{"compound": "antifluorite Li2S (110) surface", "system": "d_slab = 4.0 Å", "method": "vdW-DF", "valence band maximum below the vacuum level [eV]": 5.2}
{"compound": "Cs4KH5", "system": "(11-20) film, about 9 Å thick (on the ordered crystal's own axes)", "method": "HSE06 hybrid DFT", "valence band maximum below the vacuum level [eV]": 3.6}
{"compound": "BiTe2", "space_group": "C2/m", "system": "two-dimensional structure, 1 monolayer", "method": "HISS", "valence band maximum below the vacuum level [eV]": 5.5}
{"compound": "Ba2Au2Sn (010) surface", "space_group": "Immm", "system": "d_slab = 6.4 Å", "method": "HSE06 hybrid DFT", "valence band maximum below the vacuum level [eV]": 3.0}
{"compound": "Mg3SnSe4 (100) surface", "space_group": "I-42m", "system": "d_slab = 12.3 Å", "method": "MS0", "valence band maximum below the vacuum level [eV]": 5.6}
{"compound": "rutile HfO2", "space_group": "P42/mnm", "system": "(001) surface, 8.0 Å film", "method": "HSE06@PBE", "valence band maximum below the vacuum level [eV]": 6.4}
{"compound": "Ga3N2P (010) surface", "space_group": "Cmc2_1", "system": "d_slab = 8.8 Å", "method": "r²SCAN+D4", "valence band maximum below the vacuum level [eV]": 5.6}
{"compound": "Sn2S3Te", "space_group": "Pmc2_1", "system": "two-dimensional structure, 1 monolayer", "method": "r2SCAN meta-GGA", "remark": "doubtful", "valence band maximum below the vacuum level [eV]": 5.8}